Simulation summary

We ran PBEsol ΔSCF on r2SCAN+rVV10 geometries on a C atom (in C12H33HfN4; bonded to 3 H and N; C-N 1.44 Å; one of 3 alike) of reacted Hf(NEtMe)4 (turned into C12H33HfN4 (with H from the slab, on O)) on amorphous SiO2 with 4.1 OH groups/nm² (coverage 0.69 per nm²) (remark: not checked against measurements; one small patch, and a learned potential made the glass; the surface is metastable, as it has a lower form; other products may be lower) and found that its core-level C 1s binding-energy shift (relative to C bonded to 3 H and N in gaseous Hf(NEtMe)4) is -0.91 eV.